Calculated properties

GeW2O6 (#63) was studied in DFT-r2SCAN, where its mass density equals 6.90 g/cm³, its energy above the lowest-energy combination of other phases equals 78 meV/atom, its cohesive energy of the solid equals 6.09 eV/atom and its DOS(E_F) equals 0.16 per eV per atom. Cr6Ga2GeCN2 (#63) was studied in DFT-r2SCAN, where its mass density equals 6.67 g/cm³, its energy above the lowest-energy combination of other phases equals 23 meV/atom, its cohesive energy of the solid equals 4.30 eV/atom and its DOS(E_F) equals 0.51 per eV per atom. Zn3MnO4 (#156) was studied in r2SCAN+U, where its mass density equals 5.37 g/cm³ and its energy above the lowest-energy combination of other phases equals 10 meV/atom. Ni7Mn23O40 (#2) was studied in r2SCAN+U, where its mass density equals 5.09 g/cm³ and its energy above the lowest-energy combination of other phases equals 13 meV/atom. Within DFT-r2SCAN, Al3O4 (#147) is found to have a mass density of 3.84 g/cm³, an energy above the lowest-energy combination of other phases of 89 meV/atom, a cohesive energy of the solid of 6.22 eV/atom and a DOS(E_F) of 0.04 per eV per atom. Co3AuO6 (#12) was studied in r2SCAN+U, where its mass density equals 7.97 g/cm³ and its energy above the lowest-energy combination of other phases equals 47 meV/atom. LiCdBi (#216) was studied in r2SCAN+rVV10, where its mass density equals 6.89 g/cm³, its energy above the lowest-energy combination of other phases equals -38 meV/atom, its cohesive energy of the solid equals 2.15 eV/atom and its DOS(E_F) equals 0.00 per eV per atom. BaScCo3 (#12) was studied in DFT-r2SCAN, where its mass density equals 4.86 g/cm³, its energy above the lowest-energy combination of other phases equals 53 meV/atom, its cohesive energy of the solid equals 4.16 eV/atom and its DOS(E_F) equals 0.58 per eV per atom. Ag3NiNbO5 (#2) was studied in r2SCAN+U, where its mass density equals 6.82 g/cm³ and its energy above the lowest-energy combination of other phases equals 11 meV/atom. ZrAs2Se5 (P-1) was studied in r2SCAN+rVV10, where its mass density equals 5.03 g/cm³ and its energy above the lowest-energy combination of other phases equals 17 meV/atom. GdIn3O6 (Ia-3) was studied in DFT-r2SCAN, where its mass density equals 7.19 g/cm³, its energy above the lowest-energy combination of other phases equals 58 meV/atom and its cohesive energy of the solid equals 5.09 eV/atom. When AgSbS2 (miargyrite, C2/c) is measured, the density is 5.25 g/cm³ (specific gravity of mineral). AgSbS2 (Pnma) was studied in DFT-r2SCAN, where its mass density equals 5.37 g/cm³, its energy above the lowest-energy combination of other phases equals 28 meV/atom and its cohesive energy of the solid equals 3.07 eV/atom. Within r2SCAN+rVV10, Cu2MoTe5 (#2) is found to have a mass density of 6.66 g/cm³, an energy above the lowest-energy combination of other phases of 48 meV/atom, a cohesive energy of the solid of 3.45 eV/atom and a DOS(E_F) of 0.25 per eV per atom. Within r2SCAN+rVV10, PtSnSe4 (#10) (no spin) is found to have a mass density of 7.34 g/cm³ and a cohesive energy of the solid of 3.86 eV/atom. Within DFT-r2SCAN, Ca2BeO3 (#63) is found to have a mass density of 3.18 g/cm³, an energy above the lowest-energy combination of other phases of 139 meV/atom and a cohesive energy of the solid of 5.75 eV/atom. As measured, AlPO4 (berlinite, P3121) has a density of 2.64 g/cm³. AlPO4 (#115) was studied in DFT-r2SCAN, where its mass density equals 3.24 g/cm³, its energy above the lowest-energy combination of other phases equals 203 meV/atom and its cohesive energy of the solid equals 5.71 eV/atom. Within DFT-r2SCAN, LiAgGeO2 (#8) (no spin) is found to have a mass density of 6.49 g/cm³, a cohesive energy of the solid of 4.30 eV/atom and a DOS(E_F) of 0.062 per eV per atom. Within HSEsol, Na4Li7Cu3SnTe9 (C2221) is found to have a mass density of 4.56 g/cm³ and an energy above the lowest-energy combination of other phases of 46 meV/atom. Experiment gives MnO (Fm-3m) a density of 5.4 g/cm³ (given as specific gravity). Within r2SCAN+U, MnO (#194) is found to have a mass density of 4.64 g/cm³ and an energy above the lowest-energy combination of other phases of 16 meV/atom. Within DFT-r2SCAN, Hf2TaO4H4 (#11) is found to have a mass density of 10.55 g/cm³, an energy above the lowest-energy combination of other phases of 174 meV/atom, a cohesive energy of the solid of 5.71 eV/atom and a DOS(E_F) of 0.15 per eV per atom. Ta3Mn3C (Fd-3m) was studied in DFT-PBEsol, where its mass density equals 13.30 g/cm³, its energy above the lowest-energy combination of other phases equals 17 meV/atom and its DOS(E_F) equals 0.75 per eV per atom. Within DFT-r2SCAN, Al3C2N (#186) is found to have a mass density of 3.08 g/cm³, an energy above the lowest-energy combination of other phases of 400 meV/atom and a cohesive energy of the solid of 5.40 eV/atom. Within DFT-r2SCAN, BaGe2NbN5 (#19) is found to have a mass density of 5.39 g/cm³, an energy above the lowest-energy combination of other phases of 43 meV/atom and a cohesive energy of the solid of 5.13 eV/atom. Experimentally, PbIn2S4 (monoclinic) has a density of 5.5 g/cm³. Within DFT-r2SCAN, PbIn2S4 (#63) is found to have a mass density of 5.90 g/cm³, an energy above the lowest-energy combination of other phases of 28 meV/atom and a cohesive energy of the solid of 3.50 eV/atom.